{"compound": "Si(100)-(2×1):H with one H bonded to each Si of every dimer", "system": "band of the antisymmetric Si-O stretch of O bonded to C and Si (mixed with the skeletal bend at Si bonded to C, two O and Si; one mode per cell) at the reacting site after the step Si-H* + Si(nPr)(OMe)3 → Si-Si(nPr)(OMe)2* + MeOH, cell area 1.2 nm²", "method": "DFT (PBEsol)", "remark": "not checked against measurements; the product may have lower forms; rough, from few k-points", "integrated IR absorption intensity per cell, summed over both in-plane polarisations [km/mol]": 91}
{"compound": "β-Si3N4(0001) with 6.0 NH2/nm² and 6.0 NH/nm²", "system": "band of the symmetric N-H stretch of weakly hydrogen-bonded NH2 bonded to Hf and Si (one mode per cell) at the reacting site after the step N-H* + Hf(OMe)4 → N-Hf(OMe)3* + MeOH, cell area 1.5 nm²", "method": "r²SCAN+rVV10", "remark": "not checked against measurements; the product may have lower forms", "infrared intensity I⊥ (per cell, field perpendicular to the surface plane) [km/mol]": 0.1}
{"compound": "α-cristobalite SiO2(101) with 4.9 single silanols per nm²", "system": "band of the antisymmetric Ru-C stretch of CH bonded to two C and Ru (one mode per cell) at the reacting site after the step O-H* + RuCp2 → O-Ru(C5H5)* + CpH, 1.6 nm² cell", "method": "r²SCAN+rVV10", "remark": "not checked against measurements; the product may have lower forms", "infrared intensity I⊥ (per cell, field perpendicular to the surface plane) [km/mol]": 1.5}
{"compound": "Co(0001), with a full layer of H in fcc hollows", "system": "band of the in-plane vibration of H bonded to three Co (the 4th highest in wavenumber of 4 such; 6 modes per cell), 0.8 nm² cell", "method": "r²SCAN+rVV10", "remark": "not checked against measurements", "infrared intensity I⊥ (per cell, field perpendicular to the surface plane) [km/mol]": 0.0}
{"compound": "Ge(100)-(2×1), with one OH and one H on each dimer, and every OH on the same side of the row", "system": "band of the umbrella of CH3 bonded to Si (3 modes per cell) at the reacting site after the step O-H* + SiMe3(NMe2) → O-SiMe3* + HNMe2, 1.3 nm² cell", "method": "DFT (PBEsol)", "remark": "not checked against measurements; the product may have lower forms", "infrared intensity I⊥ (per cell, field perpendicular to the surface plane) [km/mol]": 17}
{"compound": "fluorinated monoclinic ZrO2(-111), with 18.0 F per nm²", "system": "band of the antisymmetric Zr-F stretch of F bonded to three Zr (mixed with the Zr-F stretch of F bonded to two Zr; 3 modes per cell), cell area 1.3 nm²", "method": "rev-vdW-DF2", "remark": "not checked against measurements", "infrared intensity I⊥ (per cell, field perpendicular to the surface plane) [km/mol]": 3.5}
{"compound": "clean AlN(10-10)", "system": "band of the wag of NH2 bonded to Al and N (one mode per cell) at the reacting site after the step N2H4(g) → N2H3* + H* (at two bonded surface atoms (bare Al and bare N)), cell area 1.2 nm²", "method": "DFT (PBEsol)", "remark": "not checked against measurements; the product may have lower forms", "infrared intensity I⊥ (per cell, field perpendicular to the surface plane) [km/mol]": 31}
{"compound": "bare Mo(110)", "system": "band of the antisymmetric C-H stretch of CH2 bonded to C and S (mixed with the antisymmetric C-H stretch of CH3 bonded to C; one mode per cell) at the reacting site after the step EtSH → SEt* + H* (EtSH dissociates at a bond to H), 1.1 nm² cell", "method": "r²SCAN+rVV10", "remark": "not checked against measurements; the product may have lower forms", "infrared intensity I⊥ (per cell, field perpendicular to the surface plane) [km/mol]": 0.2}
{"compound": "hydroxyl-terminated α-Al2O3(0001) (15.3 μ-OH/nm²)", "system": "band of the Al-O stretch of OH bonded to two Al (mixed with the bend of OH bonded to two Al; motion of the slab's own bonds; 5 modes per cell) at the reacting site before the step O-H* + O-HfCl3* → (O)2HfCl2* + HCl (earlier: HfCl4 binds at O-H and loses Cl as HCl), cell area 1.4 nm²", "method": "rev-vdW-DF2", "remark": "not checked against measurements; less sure, as it couples to atoms that were held", "infrared intensity I⊥ (per cell, field perpendicular to the surface plane) [km/mol]": 19}
{"compound": "aminated monoclinic HfO2(001), with 3.8 bridging NH2 and 3.8 bridging OH per nm²", "system": "band of the scissor of NH2 bonded to two Hf (4 modes per cell), cell area 1.1 nm²", "method": "DFT (PBEsol)", "remark": "not checked against measurements; rough, from few k-points", "integrated IR absorption intensity per cell, summed over both in-plane polarisations [km/mol]": 7.6}
{"compound": "hydroxylated wurtzite ZnO(0001) surface at a bridging OH coverage of 5.6 nm⁻²", "system": "band of the O-H stretch of OH bonded to three Zn (6 modes per cell), cell area 1.1 nm²", "method": "DFT (PBEsol)", "remark": "not checked against measurements; the slab has an unscreened polarization field", "infrared intensity I⊥ (per cell, field perpendicular to the surface plane) [km/mol]": 9.5}
{"compound": "amorphous Si2N2O slab bearing 1.7 NH2, 3.4 OH and 3.4 NH per square nanometer of surface", "system": "band of the O-H stretch of OH bonded to Si (the higher in wavenumber of 2 such; one mode per cell), cell area 1.2 nm²", "method": "rev-vdW-DF2", "remark": "not checked against measurements; one small patch, and a learned potential made the glass", "infrared intensity I⊥ (per cell, field perpendicular to the surface plane) [km/mol]": 3.1}
{"compound": "Ir(111), with a quarter layer of O in fcc hollows (2×2)", "system": "band of the antisymmetric Ir-O stretch of O bonded to three Ir (8 modes per cell), cell area 1.0 nm²", "method": "rev-vdW-DF2", "remark": "not checked against measurements", "infrared intensity I⊥ (per cell, field perpendicular to the surface plane) [km/mol]": 0.0}
{"compound": "clean (0001) surface of ruthenium", "system": "band of the Ru-N stretch of NH bonded to C and Ru (one mode per cell) at the reacting site after the step aniline → NHPh* + H* (aniline dissociates at a bond to H), cell area 1.0 nm²", "method": "r²SCAN+rVV10", "remark": "not checked against measurements; the product may have lower forms", "infrared intensity I⊥ (per cell, field perpendicular to the surface plane) [km/mol]": 2.4}